Calculated properties

cristobalite-like germanium diselenide (I-42d), Sc on the Ge site by r2SCAN+rVV10 -> Q_Bader(Sc), q = +1 1.77 e, Q_Bader(Sc), q = -1 1.75 e
hexacoordinate site on the (100) face of ScF3, top Sc atom (originally bonded to 6 F) carrying 2 Me2amd (the surface has 2 F fewer; Me2amd = N,N'-dimethylacetamidinate), in-plane supercell area: 1.62 nm2 by r2SCAN+rVV10 (remark: a state may be metastable) -> Bader charge of the Sc atom 2.20 e, Σq_Bader over the ligands -1.19 e, outward displacement of the Sc atom -0.21 angstrom, shortest Sc–surface bond length 2.01 angstrom, remaining back-bond count of the Sc atom to the surface 4